First-principles data

DFT-PBEsol gives Sn2CaSrO6 (I-42m) a density of 5.933 g/cm³, a mean distance to the nearest neighbour of 2.145 Å, a lattice constant a of 5.609 Å, a lattice constant c of 8.204 Å and a mean distance from the Sn site to its 6 nearest neighbours of 2.055 Å.
PBE+D3(BJ) predicts that PtZrAs2Cl2 (P2/m) (pressurized to 4.5 GPa) has a density of states within about 0.2 eV of the Fermi level of 0.341 states/eV per atom.
rev-vdW-DF2 predicts that Zr3Ta3Pb4 (Amm2) has a density of states within about 0.2 eV of the Fermi level of 0.552 states/eV per atom.
PET-MAD-S 1.6 (machine-learned potential) gives ZnPbSe2 (P3m1) (remark: doubtful: it relaxed to a cell whose proportions differ from the given one's by over 8%) a lowest optical phonon at the zone centre (negative if imaginary) of -29.59 cm⁻¹.
PBE+U gives Ti2N2O (Cmc21) a mean electron effective mass of 0.90 m_e.
DFT-PBEsol predicts that MgZnO2 (R-3m) (+1.5% uniaxial strain along [11-20]) has a volume of 9.6 Å³/atom.
PBE+U gives FeCu3Li4F12 (P-1) a largest spin moment on one atom of 4.410 μB.
PET-OMat-S (machine-learned potential) gives AgMnAl2 (P4/mmm) a bulk modulus of 110 GPa.